magnesium sesquicarbide (Mg2C3) (space group C2/m), substitutional W impurity at the Mg site, 1 in 16 / r²SCAN+rVV10 / computed gap between filled and empty levels: 0.000 eV
indium sulfide (In2S3) (space group Cm), two-dimensional (2D) nanosheet, 1 layer / HSE06+D3 (remark: doubtful) / ionization energy: 7.20 eV
RuIr2Co intermetallic (space group P4/mmm), (110) facet, 7.5 Å film / r²SCAN (remark: doubtful) / density of states within about 0.2 eV of the Fermi level: 1.043 states/eV per atom / spin polarisation near the Fermi level: -30.15 % / largest spin moment on one atom: 2.089 μB
GaAl4P2As3 (space group R3m) / PBEsol / elastic constant C13: 40.18 GPa / elastic constant C33: 152.0 GPa / elastic constant C44: 37.45 GPa / Poisson's ratio (Hill average): 0.267 / Vickers hardness (empirical estimate): 6.456 GPa / longitudinal speed of sound in a polycrystal: 6.172 km/s